Calculated properties

Calculations on interstitial H (charge 0; spin moment 1 μB; 0.1 Å into the 4H-SiC from the interface; nearest its centre are H at 0.0 Å, C at 1.1 Å and O at 2.3 Å) in a stack of SiO2 layer on the 4H-SiC(1-100) surface with PBEsol on HSE06 geometries (remark: atoms' shifts narrowly missed their lab check; one small model of the interface) yield an initial-state C 1s binding-energy shift caused by the defect (mean over 2 atoms 3.3 Å from the defect's centre) of -0.04 eV.